Calculations on orthorhombic IrLu5LaTe2 [No. 38] with GGA-PBEsol yield an average volume per atom of 25.1 Å³/atom.
Calculations on hexagonal Ni7Mo [No. 187] (-1% (0001) biaxial strain) with HSE06 yield an average volume per atom of 10.8 Å³/atom.